Simulation summary

Compound & Space group & System & Functional & Remark & Result \\
\hline
GaAg$_{7}$ & Pmmm, No. 47 & - & r²SCAN & - & density 9.979 g/cm³; mean distance to the nearest neighbour 2.871 Å; lattice constant a 2.914 Å; lattice constant b 5.769 Å; lattice constant c 8.163 Å; mean distance from the Ga site to its 12 nearest neighbours 2.879 Å \\
monoclinic LuNbS4 & C2/c & - & r²SCAN & - & density 5.217 g/cm³; mean distance to the nearest neighbour 2.434 Å; lattice constant a 7.765 Å; lattice constant b 13.34 Å; lattice constant c 6.102 Å; β of the conventional cell 127.1 ° \\
SnOsTaLi & F-43m, No. 216 & - & HSE & - & calculated band gap 1.23 eV \\
Be$_{3}$Pb$_{3}$S$_{2}$Se$_{4}$ & Cm, No. 8 & uniaxial strain ∥ [010]: -1.5% & GGA-PBEsol & - & volume 24.1 Å³/atom \\
A15 AuV$_{3}$ & - & - & HSE03 & - & density of states within about 0.2 eV of the Fermi level 1.107 states/eV per atom; shear modulus (Hill average) 100.4 GPa; Young's modulus (Hill average) 260.5 GPa; elastic constant C11 430.4 GPa; elastic constant C12 106.1 GPa; elastic constant C44 72.07 GPa \\
AlHgCuSe$_{3}$ & Cm, No. 8 & - & MS2 & - & volume 23.7 Å³/atom \\
Sn$_{3}$CdMg$_{2}$O$_{6}$ & Cm, No. 8 & sheared by +2.25% between the [100] and [010] axes & vdW-DF2 & - & mean electron mass 0.36 m_e \\
ordered In$_{0.6}$Ga$_{0.4}$Sb$_{0.2}$As$_{0.8}$ & Cm, No. 8 & - & PET-OMAD-S (machine-learned potential) & - & elastic Debye temperature 239.9 K \\
Sn$_{4}$CuAu$_{2}$Co & P3m1, No. 156 & - & PET-OMat-S (machine-learned potential) & - & elastic constant C44 34.47 GPa; Poisson's ratio (Hill average) 0.366; longitudinal speed of sound in a polycrystal 3.412 km/s; transverse speed of sound in a polycrystal 1.569 km/s; elastic Debye temperature 191.6 K \\
Ni$_{3}$Co$_{3}$Ru$_{2}$Ta$_{2}$Ti$_{2}$ & P1, No. 1 & - & HSE12s & doubtful: it includes the strain energy of another functional's geometry & energy relative to the R3m order 4.431 meV/atom \\
AlCu$_{4}$Ni$_{2}$ & R3m, No. 160 & - & DFT-LDA & - & net moment 0.04 μB/atom \\
Al$_{2}$TiLaO$_{6}$ & P-3m1, No. 164 & cell parameters taken from LaLuAl$_{2}$O$_{6}$ & GGA-PBEsol & - & reflectance at 589 nm 13.91 %; refractive index at 589 nm 2.188; extinction coefficient at 589 nm 0.061; refractive index at 193 nm 2.151; extinction coefficient at 193 nm 1.141 \\
MoVTi$_{2}$S$_{8}$ & Pmm2, No. 25 & - & r2SCAN+rVV10 & - & volume 18.6 Å³/atom \\
CoSc$_{5}$ & C2/m, No. 12 & -0.5% isotropic strain within the (001) plane & r²SCAN & - & lattice constant a 11.03 Å; lattice constant b 3.261 Å; lattice constant c 7.721 Å; density 3.656 g/cm³; mean distance to the nearest neighbour 2.764 Å; shortest distance from Co to its first shell of neighbours 2.604 Å \\
GaCd$_{2}$CuS$_{4}$ & Pmn2$_{1}$, No. 31 & - & PET-OMat-S (machine-learned potential) & - & bulk modulus 61 GPa \\
CaAl$_{2}$S$_{4}$ (calcium thioaluminate) & I422, No. 97 & uniaxial strain ∥ [100]: -1.6% & GGA-PBEsol & - & mean electron mass 0.47 m_e \\